Calculated properties

Pd2CuSn (Pmmm), at 4 GPa by LDA (remark: doubtful: it includes the strain energy of another functional's geometry) => enthalpy difference with respect to the P4/mmm structure 30.96 meV/atom